First-principles data

amorphous HfO2 with 6.7 OH per nm², (cyclopentadienyl)tris(dimethylamido)hafnium adsorbed on a full inhibitor layer of methanesulfonic acid (bound by MeSO3H + OH* → CH3SO3* + H2O; 4.2 per nm²), 1.19 nm² cell by r²SCAN+rVV10 (remark: one patch of a glass that a learned potential made) -> shortest distance from the molecule's H to an inhibitor's O 2.36 Å, height of the precursor's Hf above the undisturbed layer's top heavy atom 2.4 Å, net Bader charge of the adsorbed molecule 0.02 e
clean Cu(111) surface, tetrakis(dimethylamido)hafnium adsorbed on a full inhibitor layer of acetic acid (bound by AcOH → C2H3O2* + ½ H2; 6.7 per nm²), less one molecule per cell,, 1.48 nm² cell by r²SCAN+rVV10 -> shortest distance from the molecule's H to an inhibitor's O 2.33 Å, height of the precursor's Hf above the undisturbed layer's top heavy atom 2.4 Å, net Bader charge of the adsorbed molecule 0.02 e
amorphous Si3N4 with 4.3 NH2 and 4.3 NH per nm², bis(cyclopentadienyl)dihydridomolybdenum adsorbed on a full inhibitor layer of acetylacetone (enol) (bound by Hacac + NH2* → C5H7O2* + NH3; 3.4 per nm²), 1.16 nm² cell by r²SCAN+rVV10 (remark: one patch of a glass that a learned potential made; the slab has a lower form) -> shortest distance from the molecule's H to an inhibitor's O 2.38 Å, height of the precursor's Mo above the undisturbed layer's top heavy atom 2.5 Å, net Bader charge of the adsorbed molecule 0.00 e
a-SiO2 with a surface OH coverage of 4.1 per nm², tricarbonyl(1,3-cyclohexadiene)ruthenium adsorbed on a full inhibitor layer of acetic acid (bound by AcOH + OH* → C2H3O2* + H2O; 3.4 per nm²), 1.45 nm² cell by r²SCAN+rVV10 (remark: one patch of a glass that a learned potential made; the slab has a lower form) -> shortest distance from the molecule's H to an inhibitor's O 2.53 Å, height of the precursor's Ru above the undisturbed layer's top heavy atom 0.6 Å, net Bader charge of the adsorbed molecule 0.01 e